First-principles data

DFT (r2SCAN) run on PON [I212121] finished: electron polaron mass = 1.1 m0, polaron-renormalized hole effective mass = 4.4 m0
r2SCAN+rVV10 and r2SCAN run on Bi₂Ca₄Te [I-42d, No. 122] finished: electron polaron mass = 1.4 m0
DFT (r2SCAN) run on MgPtB₂O₆ [R-3, No. 148] finished: electron polaron mass = 6.9 m0
DFT (r2SCAN) run on K2NiF4-type ZrSr₂O₄ finished: electron polaron mass = 2.3 m0
DFT (r2SCAN) run on NaTiO(AsO4) [P21/c] finished: electron polaron mass = 3.9 m0
DFT (r2SCAN) run on CaNb2O4 [Pbcm] finished: electron polaron mass = 1.4 m0
DFT (r2SCAN) run on ZrO₅Se [C2/c, No. 15] finished: electron polaron mass = 2.9 m0
DFT (r2SCAN) run on Cu₂P₇ [C2/m, No. 12] finished: electron polaron mass = 0.87 m0
DFT (r2SCAN) run on Pb₃GeO₅ [P2₁, No. 4] finished: electron polaron mass = 1.4 m0
DFT (r2SCAN) run on Dy3TaO7 [C2221] finished: electron polaron mass = 3.8 m0
DFT (r2SCAN) run on Bi₆SeO₁₂ [R-3, No. 148] finished: electron polaron mass = 3.2 m0, polaron-renormalized hole effective mass = 3.1 m0
DFT (r2SCAN) run on Al₂Ca₅Si₂N₈ [Pbcn, No. 60] finished: electron polaron mass = 2.3 m0, polaron-renormalized hole effective mass = 3.7 m0
DFT (r2SCAN) run on ZrAsO₄ [Cm, No. 8] finished: electron polaron mass = 2.7 m0
DFT (r2SCAN) run on MoZnCa₂N₄ [Pmn2₁, No. 31] finished: electron polaron mass = 3.9 m0, polaron-renormalized hole effective mass = 7.6 m0
DFT (r2SCAN) run on strontium trisulfide [P-42₁m, No. 113] finished: electron polaron mass = 1.3 m0, polaron-renormalized hole effective mass = 7.9 m0
DFT (r2SCAN) run on magnesium iodate [P2₁, No. 4] finished: electron polaron mass = 3.3 m0, polaron-renormalized hole effective mass = 18 m0
r2SCAN+rVV10 and r2SCAN run on BaAsSe3 [P21/c] finished: electron polaron mass = 4.2 m0
DFT (r2SCAN) run on MgLaON [Pca2₁, No. 29] finished: electron polaron mass = 2.3 m0, polaron-renormalized hole effective mass = 2.1 m0
DFT (r2SCAN) run on lanthanum(III) molybdate [P-42₁m, No. 113] finished: electron polaron mass = 11 m0
DFT (r2SCAN) run on Pt₂PdZnO₆ [Cmmm, No. 65] finished: electron polaron mass = 3.0 m0
DFT (r2SCAN) run on yttrium thiophosphate [I4₁/acd, No. 142] finished: electron polaron mass = 3.2 m0
DFT (r2SCAN) run on TiHfCa₂O₆ [P2₁/c, No. 14] finished: electron polaron mass = 2.5 m0, polaron-renormalized hole effective mass = 5.4 m0
DFT (r2SCAN) run on γ-P3N5 [Imm2] finished: electron polaron mass = 1.4 m0
DFT (r2SCAN) run on alpha-sodium azide finished: electron polaron mass = 4.2 m0